1. interstitial H in non-crystalline In-Sn oxide of metal ratio In:Sn = 9:1, charge +1, as a hydroxyl whose O is bonded to In at 2.13 Å, In at 2.18 Å, with the next O 1.83 Å from H: r2SCAN (remark: a learned potential made the glass; this method's wavenumbers just missed their lab check) ω(O-H), harmonic stretch 3312 cm-1, R_O-H 0.986 Å, net charge on H by Bader partitioning 0.60 e
2. hydrogen interstitial defect in amorphous In-Si-Zn oxide of metal composition In:Si:Zn = 3:1:2, charge -1, as a hydroxyl whose O is bonded to In at 2.16 Å, In at 2.23 Å, In at 2.63 Å, with the next O 2.57 Å from H: r2SCAN (remark: a learned potential made the glass; this method's wavenumbers just missed their lab check) ω(O-H), harmonic stretch 3684 cm-1, R_O-H 0.969 Å, net charge on H by Bader partitioning 0.55 e
3. interstitial H in non-crystalline In-Sb oxide of metal ratio In:Sb = 5:1, charge +1, as a hydroxyl whose O is bonded to In at 2.07 Å, In at 2.15 Å, with the next O 1.68 Å from H: r2SCAN (remark: a learned potential made the glass; this method's wavenumbers just missed their lab check) ω(O-H), harmonic stretch 3117 cm-1, R_O-H 0.994 Å, net charge on H by Bader partitioning 0.63 e
4. interstitial H in non-crystalline In-Ge oxide of metal ratio In:Ge = 5:1, charge -1, as a hydroxyl whose O is bonded to In at 2.21 Å, In at 2.29 Å, In at 2.35 Å, with the next O 2.47 Å from H: r2SCAN (remark: a learned potential made the glass; this method's wavenumbers just missed their lab check) ω(O-H), harmonic stretch 3636 cm-1, R_O-H 0.973 Å, net charge on H by Bader partitioning 0.58 e